Simulation summary

HSE06 + transition-state theory with a kT/h prefactor gives a Ge dangling bond backed by two Si and one Ge near the interface of SiO2 on relaxed Si0.25Ge0.75(001) (0.9 Å into the Si0.25Ge0.75 from interface 1, total charge 0, reaction: Ge-H + HF → Ge-F + H2) (remark: one path at one site in one model; an end point may not be fully relaxed; not checked against measurements) an order of magnitude, log10(k/s⁻¹), of the forward rate with zero-point vibrational energy correction at 125 °C of -8.8, an order of magnitude, log10(k/s⁻¹), of the forward rate with zero-point vibrational energy correction at 400 °C of 0.3, a common logarithm of the zero-point-corrected back-reaction rate in s⁻¹ at 125 °C of 1.5 and a common logarithm of the zero-point-corrected back-reaction rate in s⁻¹ at 400 °C of 6.4.
B2GP-PLYP-D3(BJ)//ωB97X-D3(BJ) predicts that the gas-phase dissociative electron attachment e⁻ + Pt(MeCp)HMe2 → Pt(MeCp)Me2⁻ + H (remark: not checked against measurements) has a 0 K thermochemical threshold energy of 1.23 eV.